Calculated properties

GaIn2 (Fm-3m) was studied in PET-OMat-S (machine-learned potential), where its E$_{f}$ equals 0.03 eV/atom.